Computed values

- unsupported (011) nanosheet comprising 8 cationic layers of orthorhombic Pca21-HfO<sub>2</sub>, polar axis c, with 3 × (O replaced by NH) on each face per 37 Å² cell: r²SCAN+rVV10 (remark: not checked against measurements) mean distance from NH to its 3 neighboring cations at the surface with positive polarization charge 2.25 Å, mean Bader charge on NH bonded to 3 cations at the positive polar face -1.22 e, mean distance from NH<sub>2</sub> to its 2 neighboring cations at the surface with positive polarization charge 2.36 Å, mean Bader charge on NH<sub>2</sub> bonded to 2 cations at the positive polar face -0.66 e, ⟨M–O⟩ bond length of 3-coordinated O at the positive polar (P⁺) termination 2.13 Å, ⟨q<sub>Bader</sub>⟩ of O_3c at the positive polar surface -1.34 e
- unsupported (101) nanosheet comprising 8 cationic layers of orthorhombic Pca21-Hf<sub>0.5</sub>Zr<sub>0.5</sub>O<sub>2</sub>, polar axis c, Hf and Zr in alternate planes, with 3 × (O replaced by NH) on each face per 37 Å² cell: r²SCAN+rVV10 (remark: not checked against measurements; it may have no barrier to the lower form; only metastable) mean distance from NH to its 3 neighboring cations at the surface with positive polarization charge 2.29 Å, mean Bader charge on NH bonded to 3 cations at the positive polar face -1.22 e, mean distance from NH<sub>2</sub> to its 2 neighboring cations at the surface with positive polarization charge 2.34 Å, mean Bader charge on NH<sub>2</sub> bonded to 2 cations at the positive polar face -0.65 e, ⟨M–O⟩ bond length of 2-coordinated O at the positive polar (P⁺) termination 2.06 Å, ⟨q<sub>Bader</sub>⟩ of O_2c at the positive polar surface -1.29 e